Simulation summary

Task: estimate the transition-state theory on r2SCAN+rVV10 result for HfI4 adsorbed on a full inhibitor layer of ethanol (bound by EtOH → C2H5O* + ½ H2; 5.7 per nm²), less one molecule per cell, on clean ruthenium (0001) surface (1.57 nm² cell, gas at 10 Pa) (remark: not checked against measurements; it binds more strongly between the inhibitors; with estimated vibrations).
Answer: log10(θ) at adsorption-desorption equilibrium for the intact molecule, 250 °C, reactions ignored -10.3

Task: estimate the transition-state theory on optB88-vdW//r2SCAN+rVV10 result for bis(ethylcyclopentadienyl)ruthenium adsorbed on a full inhibitor layer of pyridine (bound by pyridine → C5H4N* + ½ H2; 4.7 per nm²), less one molecule per cell, on bare W(110) (1.48 nm² cell, gas at 10 Pa) (remark: not checked against measurements; with estimated vibrations).
Answer: log10(θ) at adsorption-desorption equilibrium for the intact molecule, 250 °C, reactions ignored -4.0

Task: estimate the transition-state theory on optB88-vdW//r2SCAN+rVV10 result for RuO4 adsorbed on a full inhibitor layer of ethanol (bound by EtOH → C2H5O* + ½ H2; 6.7 per nm²) on clean (100) surface of TiN (1.78 nm² cell, gas at 10 Pa) (remark: not checked against measurements; its electronic state is in doubt; the adsorbed precursor is ionized, so this holds only at about one per cell; with estimated vibrations).
Answer: log10(θ) at adsorption-desorption equilibrium for the intact molecule, 250 °C, reactions ignored -1.6

Task: estimate the transition-state theory on HSE06-D3(BJ)//r2SCAN+rVV10 result for HfCl4 adsorbed on a full inhibitor layer of ethanol (bound by EtOH + OH* → C2H5O* + H2O; 5.9 per nm²) on a-HfO₂ with an OH site density of 6.7 sites/nm² (1.19 nm² cell, gas at 10 Pa) (remark: not checked against measurements; one patch of a glass that a learned potential made; with estimated vibrations).
Answer: log10(θ) at adsorption-desorption equilibrium for the intact molecule, 250 °C, reactions ignored -6.3

Q: What does transition-state theory on ωB97M-V//r2SCAN+rVV10 give for SnCl4 adsorbed on SiOCH, modeled as methylated amorphous SiO₂ with 2.8 Si-CH₃ and 1.4 OH per nm² (1.45 nm² cell, gas at 10 Pa) (remark: not checked against measurements; one patch of a glass that a learned potential made; the slab may have a lower form)?
A: The log10(θ) at adsorption-desorption equilibrium for the intact molecule, 250 °C, reactions ignored is -7.9.

Task: estimate the transition-state theory on HSE06-D3(BJ)//r2SCAN+rVV10 result for trichloro(cyclopentadienyl)hafnium adsorbed on AlN(0001), with NH2 on three in four of the top Al atoms and NH3 on the rest (1.00 nm² cell, gas at 10 Pa) (remark: not checked against measurements; the polar slab has an unscreened field).
Answer: log10(θ) at adsorption-desorption equilibrium for the intact molecule, 250 °C, reactions ignored -7.3

Task: estimate the transition-state theory on rev-vdW-DF2//r2SCAN+rVV10 result for MoOCl4 adsorbed on a full inhibitor layer of bis(dimethylamino)dimethylsilane (bound by SiMe2(NMe2)2 → SiC6H17N2* + ½ H2; 2.0 per nm²) on clean molybdenum (110) surface (1.54 nm² cell, gas at 10 Pa) (remark: not checked against measurements; the adsorbed precursor is ionized, so this holds only at about one per cell; with estimated vibrations).
Answer: log10(θ) at adsorption-desorption equilibrium for the intact molecule, 400 °C, reactions ignored 0.0

Task: estimate the transition-state theory on HSE06-D3(BJ)//r2SCAN+rVV10 result for bis(ethylcyclopentadienyl)ruthenium adsorbed on a full inhibitor layer of (dimethylamino)trimethylsilane (bound by SiMe3(NMe2) + H* → SiC3H9* + C2H7N; 3.4 per nm²) on dimerized Si(100)-(2×1) slab bearing one OH per dimer along one side of the row and one H per dimer along the other (1.18 nm² cell, gas at 10 Pa) (remark: not checked against measurements; crowded by its periodic images; with estimated vibrations).
Answer: log10(θ) at adsorption-desorption equilibrium for the intact molecule, 250 °C, reactions ignored -8.6

Q: What does transition-state theory on optB88-vdW//r2SCAN+rVV10 give for bis(ethylcyclopentadienyl)ruthenium adsorbed on a full inhibitor layer of methanesulfonic acid (bound by MeSO3H + NH2* → CH3SO3* + NH3; 3.4 per nm²) on a-Si₃N₄ slab terminated by NH₂ (4.3 nm⁻²) and NH (4.3 nm⁻²) (1.16 nm² cell, gas at 10 Pa) (remark: not checked against measurements; one patch of a glass that a learned potential made; the slab has a lower form; with estimated vibrations)?
A: The log10(θ) at adsorption-desorption equilibrium for the intact molecule, 250 °C, reactions ignored is -5.7.

Q: What does transition-state theory on r2SCAN+rVV10 give for tetrakis(dimethylamido)hafnium adsorbed on a full inhibitor layer of 1-octanethiol (bound by OctSH → C8H17S* + ½ H2; 6.1 per nm²) on bare Cu(111) (1.48 nm² cell, gas at 10 Pa) (remark: not checked against measurements; with estimated vibrations)?
A: The log10(θ) at adsorption-desorption equilibrium for the intact molecule, 250 °C, reactions ignored is -11.4.

Q: What does transition-state theory on HSE06-D3(BJ)//r2SCAN+rVV10 give for bis(cyclopentadienyl)ruthenium adsorbed on a-TiO₂ with an OH site density of 4.1 sites/nm² (1.46 nm² cell, gas at 10 Pa) (remark: not checked against measurements; one patch of a glass that a learned potential made)?
A: The log10(θ) at adsorption-desorption equilibrium for the intact molecule, 250 °C, reactions ignored is -1.5.

Task: estimate the transition-state theory on HSE06-D3(BJ)//r2SCAN+rVV10 result for MoCl5 adsorbed on a full inhibitor layer of acetic acid (bound by AcOH + OH* → C2H3O2* + H2O; 5.7 per nm²) on wurtzite CoO(0001) with 5.7 bridging OH per nm² (a model of cobalt's native oxide) (1.40 nm² cell, gas at 10 Pa) (remark: not checked against measurements; its electronic state is in doubt; the adsorbed precursor is ionized, so this holds only at about one per cell; with estimated vibrations).
Answer: log10(θ) at adsorption-desorption equilibrium for the intact molecule, 400 °C, reactions ignored -10.1

Q: What does transition-state theory on rev-vdW-DF2//r2SCAN+rVV10 give for HfCl4 adsorbed on a full inhibitor layer of ethanol (bound by EtOH + OH* → C2H5O* + H2O; 5.6 per nm²) on Cu₂O(100) slab with 5.6 bridge-bonded OH per nm² (native Cu oxide model) (1.43 nm² cell, gas at 10 Pa) (remark: not checked against measurements; with estimated vibrations)?
A: The log10(θ) at adsorption-desorption equilibrium for the intact molecule, 250 °C, reactions ignored is -10.6.

Q: What does transition-state theory on optB88-vdW//r2SCAN+rVV10 give for HfCl4 adsorbed on a full inhibitor layer of bis(dimethylamino)dimethylsilane (bound by SiMe2(NMe2)2 + H* → SiC4H12N* + C2H7N; 1.9 per nm²) on disordered RuO₂ on Ru(0001) with an OH density of 3.8 nm⁻² (ruthenium native-oxide model) (1.57 nm² cell, gas at 10 Pa) (remark: not checked against measurements; its electronic state is in doubt; one patch of a glass that a learned potential made; with estimated vibrations)?
A: The log10(θ) at adsorption-desorption equilibrium for the intact molecule, 250 °C, reactions ignored is -8.9.

Q: What does transition-state theory on r2SCAN+rVV10 give for MoO2Cl2 adsorbed on a full inhibitor layer of acetic acid (bound by AcOH + OH* → C2H3O2* + H2O; 3.9 per nm²), less one molecule per cell, on a-Ta₂O₅ with an OH site density of 4.7 sites/nm² (1.27 nm² cell, gas at 10 Pa) (remark: not checked against measurements; one patch of a glass that a learned potential made; the slab has a lower form; with estimated vibrations)?
A: The log10(θ) at adsorption-desorption equilibrium for the intact molecule, 400 °C, reactions ignored is -1.2.

Q: What does transition-state theory on rev-vdW-DF2//r2SCAN+rVV10 give for MoOCl4 adsorbed on a full inhibitor layer of acetic acid (bound by AcOH + OH* → C2H3O2* + H2O; 5.4 per nm²), less one molecule per cell, on amorphous Al2O3 with 7.2 OH per nm² (1.11 nm² cell, gas at 10 Pa) (remark: not checked against measurements; one patch of a glass that a learned potential made; the reference layer relaxed to a lower form; the slab has a lower form; with estimated vibrations)?
A: The log10(θ) at adsorption-desorption equilibrium for the intact molecule, 400 °C, reactions ignored is -7.6.

Q: What does transition-state theory on rev-vdW-DF2//r2SCAN+rVV10 give for tetrakis(dimethylamido)hafnium adsorbed on a full inhibitor layer of bis(dimethylamino)dimethylsilane (bound by SiMe2(NMe2)2 → SiC6H17N2* + ½ H2; 1.2 per nm²), less one molecule per cell, on clean platinum (111) surface (1.67 nm² cell, gas at 10 Pa) (remark: not checked against measurements; with estimated vibrations)?
A: The log10(θ) at adsorption-desorption equilibrium for the intact molecule, 250 °C, reactions ignored is 0.0.

Task: estimate the transition-state theory on r2SCAN+rVV10 result for tricarbonyl(trimethylenemethane)ruthenium adsorbed on a full inhibitor layer of butanethiol (bound by BuSH → C4H9S* + H*; 5.1 per nm²), less one molecule per cell, on bare C54-TiSi2(001) (1.57 nm² cell, gas at 10 Pa) (remark: not checked against measurements; the slab has a lower form; with estimated vibrations).
Answer: log10(θ) at adsorption-desorption equilibrium for the intact molecule, 250 °C, reactions ignored -8.8